First-principles data

crystal & space group & theory & result \\
\hline
Bi₄Re₂O₁₃ & P1̄ & r²SCAN+rVV10 & total (electronic + ionic) dielectric constant 22 \\
iridium monoboride & Cmcm & r²SCAN, from the optical spectrum & intraband plasma energy ħω_p 3.68 eV \\